| compound | space group | case | method | remark | result |
|---|---|---|---|---|---|
| Cd1 Pb2 S2 Se1 | I4/mmm | - | DFT (PBEsol) | - | incompressibility 60 GPa |
| Ni3InN | Pm-3m | - | DFT-LDA | - | DOS within ~0.4 eV of E_F 0.489 states/eV per atom |
| In1 La2 Pt4 Si3 | P4̄m2 | - | r2SCAN+SOC | - | DOS within ~0.4 eV of E_F 0.493 states/eV per atom |
| Al2 Ba1 Mg1 Zn2 | P3̄m1 | neutral vacant Al site (Va_Al), simulation box of 24 atoms | r2SCAN meta-GGA | - | average outward relaxation of the first-neighbor shell around the defect 0.068 Å; maximum host-atom displacement Δr_max 0.116 Å |
| As1 O1 Y1 | Imm2 | (100) surface, 5.9 Å thick | SG4 | doubtful: it includes the strain energy of another functional's geometry | surface formation energy 1.04 J m-2 |
| CaSnO3 | - | (110) film, about 12 Å thick (on the ordered crystal's own axes), with Pb for the outermost Ca | HSE06 hybrid DFT | - | calculated E_g^dir 3.584 eV |
| Be1 K4 P2 | R3̄m | (112̄0) surface, 8.3 Å thick | HSE06 hybrid DFT | - | calculated VBM–CBM gap 0.81 eV |
| C4 Hf1 N1 Zr4 | I4/mmm | (110) surface, 7.0 Å thick | r2SCAN meta-GGA | - | average nearest-neighbor distance 2.267 Å; height difference between the highest and lowest nuclei in the film 4.692 Å; minimum distance between any two atoms 2.156 Å |
| Al1 H6 Pr1 | R3̄m | (112̄0) surface, 6.3 Å thick | HSE06 hybrid DFT | - | magnetic moment per atom 0.25 μ_B/atom |
| Ag4Zn4AlGa3Te12 | P1 | - | r2SCAN+D4+SOC | - | hole effective mass (harmonic mean over directions) 0.163 mₑ |
| Ag3BrI2 | Imm2 | (010) surface, 13.5 Å film | HSE06 hybrid DFT | - | ionization potential 6.67 eV |
| Cu1 Hf1 Zn1 | P6̄2m | (101̄0) surface, 5.8 Å thick | HSE06 hybrid DFT | doubtful: it includes the strain energy of another functional's geometry | surface formation energy 2.23 J m-2 |
| F2 I2 O6 Sn1 | - | Cl substitutional on O (Cl_O) (site 1 of 3) in a sheet, 1 out of 18 | WC | doubtful | ionization potential 6.03 eV |
| UFeSi | Pnma | (010) surface, 7.7 Å film | DFT (PBEsol) | - | DOS within ~0.2 eV of E_F 1.683 states/eV per atom |
| In1 Rh2 Sn1 | I4/mmm | (100) surface, 4.4 Å thick | WC | - | surface formation energy 1.30 J m-2 |
| Cd3 Hg2 Te6 Zn1 | P1 | neutral F interstitial defect (Fᵢ), 36-atom supercell, referenced to the pure elements | r2SCAN meta-GGA | doubtful: it includes the strain energy of another functional's geometry | defect formation enthalpy ΔH_f -2.32 eV |